DFT results

Crystal; Space group; Case; Method; Remark; Result; measured
stannite-type CdCu₂SiTe₄; -; -1% uniaxial strain along [100]; r²SCAN; without LO-TO splitting; maximum zone-center phonon frequency (no LO-TO splitting) 352 cm-1; -
tetragonal W₇Ta; P4/mmm; -; HSE; -; formation energy per atom -0.1 eV atom⁻¹; -
orthorhombic Al₄CO₄; Cmc2₁; +2% uniaxial strain along [010]; HSE06+BSE; -; refractive index at 589 nm including excitonic effects 1.913; unstrained Al4CO4 (orthorhombic): refractive index 2.01 (at 589 nm, greatest principal value)
TaW2MoAs4; Amm2; -; optB88-vdW; -; N(E) within ~0.2 eV of E_F 0.441 states/eV per atom; -